N solute at the fcc Cu Σ5 (001) twist boundary, segregant areal density 1.56 nm^-2 by RPBE (remark: the same calculation in r2SCAN missed its lab check) -> minimum segregation energy over all sites, relative to the most stable bulk Cu site (negative if bound) -0.47 eV